First-principles data

When an O atom (bonded to 2 In, 1 Ga and 1 Zn; 3.40 Å from the defect) at an O vacancy (charge 0; the missing O was bonded to 2 In and 1 Ga; nearest metals Ga at 1.9 Å, In at 1.9 Å, In at 2.4 Å, Zn at 3.3 Å and Zn at 3.4 Å) in underdense amorphous InGaZnO₄ of density 4.75 g/cm³ is calculated with DFT-r2SCAN (remark: not checked against measurements; a learned potential made the glass; the structure isn't a minimum in HSE06; with the core hole its sign may differ), the O 1s binding energy shift in the initial-state approximation, relative to the O mean in the pristine film is 0.75 eV and the initial-state contribution to the O 1s binding energy shift, referenced to the same atom with no defect present is 0.14 eV.